First-principles data

Crystal & Case & Functional & Remark & Result \\
\hline
O_i near the a-HfO2/a-Al2O3 interface & layer: amorphous HfO2, distance from interface 1: 3.1 Å, bonded atoms: 2 Hf + 1 O (charge +2), 3 Hf (charge -2) & DFT-r2SCAN & one site in one model; the glass itself may hold the carrier; includes a wider rearrangement of the stack; the defect moves or rebonds away from this site; not converged with the cell's size; the same calculation in HSE06 missed its lab check & (0/-2) charge transition level above the VBM of amorphous HfO2 0.67 eV \\
H-decorated O vacancy near the interface of amorphous HfO2 on amorphous SiO2 (interface model 2) & in the amorphous HfO2, 0.3 Å away from interface 1 & TASK & one site in one model; the same calculation in HSE06 missed its lab check & (+1/-1) charge transition level above the VBM of amorphous HfO2 4.10 eV \\